Ca at the K position (site 3 of 3) in K3NaZn2Sn2 (space group No. 6) (site fraction 1/12) was studied in HSE06 (remark: doubtful), where its substitution energy E_sub equals 0.0 eV.
Within PET-OMat-S (machine-learned potential), Ga at the Cd position (site 3 of 3) in CuCd6InO8 (space group No. 111) (site fraction 1/12) is found to have a substitution energy E_sub of -2.0 eV.
Ge at the As position in Fr3Cu3As2 (space group No. 166) (site fraction 1/8) was studied in HSE06, where its substitution energy E_sub equals 1.9 eV.
Sb at the Pd position in TiPdGe (space group No. 189) (site fraction 1/9) was studied in HSE06 (remark: doubtful: it includes the strain energy of another functional's geometry), where its substitution energy E_sub equals 3.1 eV.
Within SOGGA, Bi at the Se position in AgSe2NbO7 (space group No. 63) (site fraction 1/8) (remark: doubtful: it includes the strain energy of another functional's geometry) is found to have a substitution energy E_sub of -0.8 eV.
Within r2SCAN, Hf at the Ti position in L12 TiRh3 (site fraction 1/8) is found to have a substitution energy E_sub of -0.3 eV.
Mn at the Li position (site 1 of 2) in lithium hexafluoroplumbate (space group No. 146) (site fraction 1/8) was studied in MS1 (remark: doubtful: it includes the strain energy of another functional's geometry), where its substitution energy E_sub equals 1.0 eV.
Within HSE06, Zn at the Pt position (next to 8 Al, 2 Cu and 1 Pt) in Pt2NiCuAl6 (space group No. 8) (site fraction 1/6) (remark: doubtful) is found to have a substitution energy E_sub of 3.2 eV.
Pt at the Cu position in SrCu2O4 (space group No. 88) (site fraction 1/8) was studied in r2SCAN, where its substitution energy E_sub equals 0.2 eV.
Within MACE-MPA-0 (machine-learned potential), Cd at the Ag position in chalcopyrite silver aluminum selenide (space group No. 122) (site fraction 1/10) is found to have a substitution energy E_sub of -0.1 eV.
Within GAM, Hf at the Ti position in TiW7 (space group No. 123) (site fraction 1/4) (remark: doubtful: it includes the strain energy of another functional's geometry) is found to have a substitution energy E_sub of 0.6 eV.
Within r2SCAN, Sn at the Cu position in Cu2SiS3 (space group No. 36) (site fraction 1/12) is found to have a substitution energy E_sub of 2.6 eV.
Ga substituting for Mg (site 1 of 2) in beta-MgMoO4 (space group C2/m) (1 in 8) was studied in optB86b-vdW (remark: doubtful: it includes the strain energy of another functional's geometry), where its substitution energy E_sub equals 4.1 eV.
Sc substituting for Sr in infinite-layer SrCuO2 (space group P4/mmm) (1 in 8) was studied in TM (remark: doubtful: it includes the strain energy of another functional's geometry), where its substitution energy E_sub equals -1.5 eV.
Na at the Zr position in CrB-type ZrAl (site fraction 1/12) was studied in SG4 (remark: doubtful: it includes the strain energy of another functional's geometry), where its substitution energy E_sub equals 2.6 eV.
Ge at the In position (next to 4 As) in In3Ga4P3As4 (space group No. 160) (site fraction 1/9) was studied in LDA (remark: doubtful: it includes the strain energy of another functional's geometry), where its substitution energy E_sub equals 0.6 eV.
Zn at the Ga position in Y5Ir2Ga (space group No. 69) (site fraction 1/4) was studied in r2SCAN, where its substitution energy E_sub equals 0.7 eV.
Bi at the Fe position in iron indium selenide (space group No. 82) (site fraction 1/5) was studied in HSE06 (remark: doubtful: it includes the strain energy of another functional's geometry), where its substitution energy E_sub equals 2.6 eV.
Pt at the Ir position in Ti2Ir2Au (space group No. 127) (site fraction 1/12) was studied in PBEsol, where its substitution energy E_sub equals -0.4 eV.
Within MACE-MPA-0 (machine-learned potential), Au at the Pd position in PdPtNi2Ge2 (space group No. 99) (site fraction 1/4) is found to have a substitution energy E_sub of 1.2 eV.
Ru at the vanadium position in hexagonal vanadium diboride (site fraction 1/8) was studied in PBEsol, where its substitution energy E_sub equals 3.0 eV.
Cd at the Al position in β-aluminum titanate (space group No. 63) (site fraction 1/12) was studied in r2SCAN, where its substitution energy E_sub equals 7.9 eV.
Within MS2, Sb at the Si position in Al2SiO5 (space group No. 58) (site fraction 1/4) (remark: doubtful: it includes the strain energy of another functional's geometry) is found to have a substitution energy E_sub of 7.0 eV.
Within HSE06, F at the O position (site 3 of 8) in NbTi3O8 (space group No. 8) (site fraction 1/24) (remark: doubtful: it includes the strain energy of another functional's geometry) is found to have a substitution energy E_sub of 0.8 eV.
Sr at the K position (6-fold site) in K4PtP2 (space group No. 166) (site fraction 1/16) was studied in AM05 (remark: doubtful: it includes the strain energy of another functional's geometry), where its substitution energy E_sub equals -1.2 eV.
Within PBEsol, Ta substituting for Zr in SrZrGeO5 (space group C2/c) (1 in 4) is found to have a substitution energy E_sub of 2.6 eV.
Zr substituting for Mg in AlB2-type MgB2 (space group P6/mmm) (1 in 24) was studied in SevenNet-l3i5 (machine-learned potential), where its substitution energy E_sub equals -2.7 eV.
Within SOGGA, P substituting for Te in AgCuAl2Te4 (space group I-4) (1 in 16) (remark: doubtful: it includes the strain energy of another functional's geometry) is found to have a substitution energy E_sub of 0.6 eV.
Within LDA, P at the Se position (site 5 of 5) in Mg2Cd4Se5Te (space group No. 1) (site fraction 1/20) (remark: doubtful: it includes the strain energy of another functional's geometry) is found to have a substitution energy E_sub of 2.3 eV.
Within PBEsol, Ni at the Cu position in NpCu2Ge2 (space group No. 139) (site fraction 1/10) is found to have a substitution energy E_sub of -0.5 eV.
N at the B position in yttrium hexaboride (space group No. 221) (site fraction 1/48) was studied in PET-MAD-S 1.6 (machine-learned potential), where its substitution energy E_sub equals 2.2 eV.
Within r2SCAN, Cl at the S position (site 2 of 4) in MnSb2S4 (space group No. 2) (site fraction 1/16) (remark: not the ground state; doubtful: it includes the strain energy of another functional's geometry) is found to have a substitution energy E_sub of 0.4 eV.